Computed values

We ran vdW-DF on HfCdCu2S4 (space group Fmm2) and found that its mean electron mass is 0.67 electron masses.
We ran PBEsol on In2YRbI6 (space group R3) (remark: doubtful) and found that its mean electron mass is 1.77 electron masses.
We ran PBEsol on MgZnGaPN4 (space group Pc) and found that its mean electron mass is 0.31 electron masses.
When AuInTe2 (space group Pccm) is calculated with HISS, the mean electron mass is 0.28 electron masses.